{"formula": "GeSi2C2Sn(100)", "sg": "I-4m2", "case": "7.0 Å thick", "xc": "r²SCAN", "WF [eV]": 4.60}
{"formula": "ZrTi2FeNi2(010)", "sg": "P2_1/m", "case": "8.2 Å thick", "xc": "GGA-PBE", "remark": "doubtful", "WF [eV]": 3.97}
{"formula": "TiNbSi2(010)", "sg": "Cmmm", "case": "9.0 Å thick", "xc": "GGA-PBEsol", "WF [eV]": 3.87}
{"formula": "tantalum digermanide", "case": "(0001) surface slab, thickness ≈ 11 Å, As substituted for the outermost Ge", "xc": "GGA-PBE", "WF [eV]": 4.30}